SnGeSb4Te2S6 in Cm / DFT (LDA) / energy of mixing from SnGeSb4Te8 and SnGeSb4S8 in the Cm structure -6.996 meV/atom